DFT results

An O atom (bonded to 1 In and 2 Ga; 3.13 Å from the defect) at interstitial H (charge -1; as a hydroxyl; nearest metals Ga at 2.4 Å, In at 2.7 Å, Ga at 2.8 Å, Ga at 3.1 Å and Ga at 3.2 Å) in amorphous In-Ga-O with In:Ga = 1:2 was studied in LAK on r²SCAN geometries (remark: such values missed their lab check; a learned potential made the glass; metals trap two of the electrons, and in HSE06 such forms are almost never as stable as charge +1; includes a lasting rearrangement of the glass), where its ¹⁷O C_Q equals 4.80 MHz.